Computed values

formula, symmetry, system, measured, method, remark, result
orthorhombic GeTe2Y3, "Immm, orthorhombic", "neutral point defect Va_Te, 30-atom simulation cell, with respect to the elemental phases", -, r2SCAN+SOC, doubtful: it includes the strain energy of another functional's geometry, E_form 4.10 eV
B5N2P2As, I-4m2, "Se substituting for P, 25% Se", -, HSE06, -, calculated widest gap in the density of states around EF 0.643 eV; calculated energy separation between the highest filled and lowest empty states 0.000 eV
orthorhombic ordered Sn2CdTe1.5S1.5, "Amm2, orthorhombic", -, -, HSE06, doubtful: the cell and its end members may not have kept one structure, "energy of mixing ΔE_mix (reference states: Sn2CdS3 and Sn2CdTe3, both in space group I4/mmm) 66.05 meV atom⁻¹"
Ti3AlC, Pm-3m, "Zn substituting for Al, 1 in 8", -, PET-OMAD-S (machine-learned potential), -, energy of substitution 0.48 eV
Y2RuNi, P4/mmm, "(110) surface, 9.5 Å film", -, PBEsol, -, E_vac − EF 3.51 eV
tetragonal LaCuOTe (lanthanum copper oxytelluride), "P4/nmm, tetragonal", -, band gap 2.3 eV (ZrCuSiAs type), GW (G₀W₀@PBEsol), -, calculated widest gap in the density of states around EF 2.356 eV; calculated energy separation between the highest filled and lowest empty states 2.356 eV
Hf2ZrC2N, P3m1, "(11-20) surface, 9.8 Å film", -, r²SCAN, -, γ_surf 3.55 J/m^2
tetragonal ordered Rb0.5Na0.5TaO3, "P4/mmm, tetragonal", "neutral point defect Va_O (2-fold site), 30-atom supercell", -, BLYP, doubtful, M_tot per cell 0.365 Bohr magnetons; maximum local spin moment 0.087 Bohr magnetons
tetragonal AgMgZn2, "I-4m2, tetragonal", -, -, PET-OMat-S (machine-learned potential), -, average volume per atom 16.7 Å³ per atom
tetragonal BaPt4Si4, "I4/m, tetragonal", -, -, PBEsol, -, frequency of the lowest Γ-point optical mode (negative values denote imaginary frequencies) 33.09 cm⁻¹
Sr3PbTe4, P4/mmm, "(110) surface, 9.8 Å film", -, LDA, -, ionization potential 4.65 eV
ordered Hf0.5Ti0.5C, -, "(100)-oriented slab, film thickness ~10 Å, {110}-oriented with respect to the parent cubic axes, Mo in place of the outermost Ti", -, HISS, -, calculated Eg 0.00 eV
HfZr3S6Se2, Cm, "Bi substituting for Se (site 1 of 2), 25% Bi", -, HSE06+D3(BJ), -, calculated widest gap in the density of states around EF 0.368 eV; calculated energy separation between the highest filled and lowest empty states 0.000 eV
Zr3CoNiSi3, Amm2, -, -, r²SCAN, -, unit-cell edge length a 12.92 Å; unit cell dimension b 3.833 Å; unit-cell parameter c 10.01 Å
rhombohedral C5Hf2MoZr2, "R3m, rhombohedral", "neutral point defect Mo_Zr (site 2 of 2), 30-atom supercell", -, HSEsol, -, DOS within ~0.4 eV of EF 0.207 states/eV per atom
monoclinic ordered In0.75Al0.25P0.25As0.75, "Pm, monoclinic", "point defect Cd_Al, on 1 of 4 sublattice sites", -, LDA, doubtful: it includes the strain energy of another functional's geometry, energy of substitution 1.31 eV
orthorhombic Ga2O2Sc5Y, "Amm2, orthorhombic", -, -, MACE-MPA-0 (machine-learned potential), -, "isotropic shear modulus μ (Hill approximation) 57.23 GPa; Young's modulus (Voigt–Reuss–Hill average) 142.2 GPa; maximum phonon frequency at Γ (simulation cell) 339.3 cm⁻¹; energy of mixing ΔE_mix (reference states: Y3GaO and Sc3GaO, both in space group Cmcm) 20.03 meV atom⁻¹; Poisson's ratio from the Hill-averaged bulk and shear moduli 0.242; aggregate compressional wave velocity VP 6.066 km/s"
trigonal IrLa6Te2, "P31m, trigonal", "point defect Cl_Te, on 1 of 6 sublattice sites", -, r2SCAN+SOC, -, DOS within ~0.4 eV of EF 0.963 states/eV per atom
AsRhTe, -, "(001)-oriented slab, roughly 12 Å in thickness, outermost As sites occupied by Bi", -, PBEsol, -, ionization potential 4.50 eV
MgPb2I6, C2/m, "sheet, 1 layer", -, MACE-MPA-0+D3(BJ) (machine-learned potential), -, cleavage energy 0.18 J/m^2
rhombohedral CuGaSn, "R-3m, rhombohedral", "(10-11) surface plane, slab thickness = 11.0 Å", -, r²SCAN, -, E_vac − EF 4.40 eV
Ag3PtZn4, -, "(110)-oriented slab, thickness: approx. 8 Å", -, GAM, -, DOS within ~0.2 eV of EF 0.354 states/eV per atom
YGaO3, R-3c, -, -, SCAN+rVV10, doubtful, hole effective mass mh* harmonically averaged over directions 1.533 m₀
orthorhombic ordered LaHf0.5Zr0.5Pt, "Ibam, orthorhombic", "(001) surface plane, slab thickness = 4.7 Å", -, PBEsol, -, DOS within ~0.2 eV of EF 1.296 states/eV per atom
tetragonal ZrS (zirconium monosulfide), "P4/nmm, tetragonal", -, -, PBEsol, -, DOS within ~0.4 eV of EF 0.598 states/eV per atom
trigonal P2Pt2SrY, "P-3m1, trigonal", "(11-20) surface plane, slab thickness = 6.1 Å", -, r²SCAN, -, γ_surf 1.33 J/m^2
orthorhombic Au3La3Y2, "Immm, orthorhombic", "(010) surface plane, slab thickness = 8.0 Å", -, PBEsol, -, γ_surf 0.89 J/m^2
orthorhombic CrGe2, "Pnma, orthorhombic", "(001) surface plane, slab thickness = 12.3 Å", -, r²SCAN, doubtful: this method may have relaxed the cell to another structure than the given one, γ_surf 1.28 J/m^2
tetragonal Cu2MoTi5, "I4/mmm, tetragonal", "neutral point defect Va_Ti (next to 2 Cu, 4 Mo and 8 Ti), 32-atom supercell", -, PBEsol, -, DOS within ~0.4 eV of EF 1.295 states/eV per atom
Cs4O5At, I4, "neutral O vacancy (site 2 of 2), 30-atom cell", -, r²SCAN, -, average outward relaxation of the first-neighbor shell around the defect 0.145 Å; greatest distance moved by any host atom 0.300 Å
cubic Au2MgSc, "Fm-3m, cubic", "neutral point defect Mg_Au, 64-atom supercell", -, PBEsol, -, DOS within ~0.4 eV of EF 0.521 states/eV per atom
tetragonal Ge2Ni2Zr, "P4/nmm, tetragonal", "(100) surface plane, slab thickness = 3.8 Å", -, HSE06, -, calculated Eg 0.00 eV